DFT results

| Crystal | Space group | Method | Remark | Formation energy [eV atom⁻¹] |
|---|---|---|---|---|
| CoPdP | P4/nmm | r2SCAN | - | -0.56 |
| ScAgZnAl | F-43m | LDA | - | -0.39 |
| tetragonal CaMg2Cu4 | I4/mmm | PBEsol | - | -0.05 |
| orthorhombic Ag2SnS2Te | Cmc2_1 | HSE06 | - | -0.28 |
| hexagonal PdCu2Sn2 | P-6m2 | RPA@r2SCAN | - | -0.18 |
| orthorhombic V2Nb2CN3 | Amm2 | BEEF-vdW | doubtful: it includes the strain energy of another functional's geometry | -0.82 |
| tetragonal LaAuZnGa2 | I-4m2 | r2SCAN+D3(BJ)-ATM | - | -0.67 |
| rhombohedral Pr2AlNiO6 | R-3 | PBEsol | - | -2.77 |
| monoclinic RbPCl6 | C2/m | AM05 | - | -0.92 |
| rhombohedral ordered Cd0.2Zn0.8Te | R3m | LDA | - | -0.40 |
| tetragonal V3S2 | I4/mmm | vdW-DF3-opt2 | doubtful: it includes the strain energy of another functional's geometry | -0.82 |
| monoclinic Sc2AlN3 | C2/m | r2SCAN | - | -1.85 |
| trigonal ZrHfAlC | P-3m1 | BEEF-vdW | - | -0.70 |
| Y2HfInN | P4/mmm | r2SCAN | - | -1.03 |
| hexagonal ZrNbGaC | P6_3mc | r2SCAN+SOC | - | -0.76 |
| cubic Cs2KMoBr6 | Fm-3m | HSE06 | - | -1.55 |
| orthorhombic ZrNbMo2N4 | Pmm2 | PBEsol | - | -1.03 |
| tetragonal ordered In0.5Al0.25Ga0.25Te | I-42m | PBEsol | - | -0.30 |
| Tl2HfCl2Br4 | C2/m | LDA | doubtful: it includes the strain energy of another functional's geometry | -1.48 |
| tetragonal Li2ScGaTe4 | I-4 | MACE-MPA-0 (machine-learned potential) | - | -0.83 |
| trigonal ZrVN | P3m1 | WC | - | -1.06 |
| tetragonal Ba2ZrSnO6 | P4/mmm | HSE06 | - | -2.90 |
| La2Ir3Ge | R-3m | PET-OMat-S (machine-learned potential) | - | -0.76 |
| trigonal Pt3SSe2Te3 | P3m1 | rVV10 | - | -0.33 |